the CrRu$_{11}$AlGe$_{11}$ (10$\bar{1}$0) surface (P3) was studied in DFT-r2SCAN, where its surface energy equals 1.85 J/m².